First-principles data

| crystal | symmetry | method | remark | result |
|---|---|---|---|---|
| C16H6N4O4 | P21 | r2SCAN+D3(BJ) | - | b 8.427 Å; c lattice constant 20.19 Å; D_calc 1.671 g/cc; nearest-neighbor distance averaged over all atoms 1.204 Å; conventional unit-cell parameter β 91.41 °; shortest O–neighbor distance in the first coordination shell 1.219 Å |
| YRh2InGe | P4/nmm | SCAN | - | D(E) averaged from about 0.2 eV below to about 0.2 eV above EF 0.506 states/eV per atom |
| cubic InSn2TaO6 | Fm-3m | SevenNet-0 (machine-learned potential) | without LO-TO splitting | ω_max(Γ) 838 1/cm |
| CaBaTi2O6 | P4mm | DFT-LDA | doubtful: it includes the strain energy of another functional's geometry | E_form -3.5 eV per atom |